Q: What does r2SCAN on r2SCAN+rVV10 geometries give for a C atom (bonded to 2 H, C and S) of intact adsorbed BuSH on p(2×2) asymmetric-dimer reconstruction of clean Si(100) (surface coverage 0.85 nm⁻²) (remark: less sure, as electrons probably drifted into a level that the hole pulls down)?
A: The atoms-in-molecules (AIM) charge on C with the core vacancy present and its charge counted is -1.09 e and the extra electrons in the adsorbate's Bader volumes with the core hole relative to the ground state (overestimate of charge transfer) is 0.32.

Task: estimate the r2SCAN+rVV10 result for an IrAl(110)/Pca2_1-Hf0.5Zr0.5O2(001)/IrAl(110) heterostructure under short-circuit boundary conditions (8 cation planes thick, ordered alloy, CsCl-type IrAl strained to fit the film, abrupt single-domain model, polarization counted from cubic fluorite, polarized from bottom to top, with one O moved from the film's outermost layer into the electrode at the bottom interface, one per 79 Å², neutral cell, planes counted from the interface that the polarization points away from) (remark: not checked against measurements).
Answer: average atoms-in-molecules (AIM) charge per cation in cation layer 7 2.67 e and average atoms-in-molecules (AIM) charge per cation in cation layer 8 2.43 e